First-principles data

- O6PbV2 (#12): r²SCAN+rVV10 cell volume per atom 12.8 A^3/atom
- Nb2O4Sr (#57): DFT-r2SCAN conduction-band effective mass 0.98 m_0
- Br2Sn (#62): r²SCAN+rVV10 heat of formation -0.83 eV/atom; vs measured: formation enthalpy -63.6 kcal/mol (single crystal, 298 K)
- Na2ZnSiS4 (I-4): r²SCAN, of the electrons alone, at long wavelengths optical index n 2.025, birefringence δ 0.005
- Ra2Pb(BO3)2 (C2/m): DFT-r2SCAN magnetization M 0.00 μ_B/atom
- tetragonal GeS2 (I-42d): r²SCAN+rVV10 lowest zone-center optical phonon frequency 106 1/cm, maximum vibrational wavenumber 421 1/cm
- beta-As2Te3 (R-3m): r²SCAN+D4 minimum splitting between the top two valence bands near the VBM 0.22 eV, lowest hole effective mass in any crystal direction 0.25 m_0, largest principal effective mass of holes 0.31 m_0, splitting between the top two valence bands at the VBM 0.57 eV, mean effective mass m* of the heavier charge carrier 0.29 m_0; vs measured: As2Te3 (monoclinic, P21/c): hole mass 0.5 m_e (density-of-states)
- AsBi2NbO8 (#82): r²SCAN+rVV10 heat of formation -1.92 eV/atom
- Cs2TlAsO3 (R3m): r²SCAN, averaged at 300 K mean hole effective mass m_h* 0.51 m_0
- BBe6NbO10 (#3): DFT-r2SCAN heat of formation -2.86 eV/atom
- AlBe2F7 (#4): DFT-r2SCAN high-frequency dielectric constant 1.78
- Br3OW (#71): DFT-PBEsol volumetric mass density 5.50 g/cm³; vs measured: Br3OW (phase not stated): density 5.87 g/cm³
- BrF5 (#36): HSE06 with spin-orbit coupling proportion of conduction band edge spin polarization along one axis, HSE06 hybrid functional 88 %, CB-edge spin splitting Δ_c from HSE06 58 meV, E_g (HSE06+SOC) 5.22 eV, spin splitting at the top of the valence band with the HSE06 hybrid functional 6 meV, Rashba parameter at the conduction band minimum (HSE06) 0.27 eV Å, overall weight of one spin axis in the CB-edge spin texture with the HSE06 hybrid functional 87 %
- LiNaS3Ti (#8): r²SCAN+rVV10 magnetization M 0.00 μ_B/atom
- GaMgPd2 (#225): DFT-r2SCAN volumetric mass density 8.56 g/cm³, decomposition energy (negative if stable) -8 meV/atom, cohesive energy E_c 3.90 eV/atom, electronic DOS g(E_F) 0.37 per eV per atom
- CuNi3Si4Ta4 (#6): DFT-r2SCAN magnetization M 0.00 μ_B/atom